Computed values

formula  space group  functional  B_0 [GPa]
K4Ge(P2S6)2  #15  r²SCAN+rVV10  16